C (Fd-3m, No. 227), S-S pair (S_{C}–S_{C}), defect charge -2, Cs point symmetry
functional: PBEsol at r²SCAN's lattice
S–C separation averaged over 2 neighbours of the defect's sulfur atom (96-site supercell, single-k-point sampling): 1.672 angstrom